- amorphous InGaZnO₄ (a-InGaZnO₄), 10 O atoms (those within 4 Å of the defect) at an O vacancy (charge +2; the missing O was bonded to 1 Ga and 2 Zn; nearest metals Zn at 2.3 Å, Zn at 3.0 Å, Ga at 3.4 Å, Zn at 3.5 Å and Ga at 3.6 Å): r²SCAN (remark: not checked against measurements; a learned potential made the glass; includes a lasting rearrangement of the glass; without the cell's charged background, about 0.2 eV higher per unit of positive charge) initial-state contribution to the mean oxygen 1s binding-energy shift from the same atoms in the absence of the defect 0.02 eV